Computed values

We ran r²SCAN on the (001) surface of PtNi2 (space group I41/amd) (11.0 Å film) and found that its calculated band gap is 0.0 eV.
When a (010)-oriented SrLaAuSTe2 surface (space group Cmcm, No. 63) (film thickness 7.2 Å) is calculated with HISS+SOC, the calculated band gap is 1.7 eV.
When Zr2TaSi2 (space group P4/mbm) is calculated with LDA, the calculated band gap is 0.0 eV.
We ran r²SCAN on a (110)-oriented Mg2La8In surface (space group C2/m, No. 12) (film thickness 10.4 Å) and found that its calculated band gap is 0.0 eV.
When a (100) film of LuZnSn2 (about 8 Å thick, with Sc for the outermost Lu) is calculated with r²SCAN, the calculated band gap is 0.0 eV.
We ran PBEsol on Ta5Nb4Ru (space group P4/mmm, No. 123) and found that its calculated band gap is 0.0 eV.
We ran HSE12+SOC on Pt2SSe2Te (space group P2_1, No. 4) and found that its calculated band gap is 1.9 eV.
We ran HSE06 on a (10-10)-oriented Nb2CuAl3 surface (space group P6_3/mmc, No. 194) (film thickness 13.3 Å) and found that its calculated band gap is 0.0 eV.
We ran TPSS on a (100)-oriented GaAl4P4As surface (space group Imm2, No. 44) (film thickness 7.8 Å) and found that its calculated band gap is 1.5 eV.
We ran HSE06 on InAl3As3P (space group Pm, No. 6) and found that its calculated band gap is 1.9 eV.
We ran HISS+SOC on a (101)-oriented Sc2Sb surface (space group P4/nmm, No. 129) (film thickness 3.7 Å) and found that its calculated band gap is 0.0 eV.
When a (100)-oriented CaPtGe surface (space group Imm2, No. 44) (film thickness 10.8 Å) is calculated with HSE06, the calculated band gap is 0.0 eV.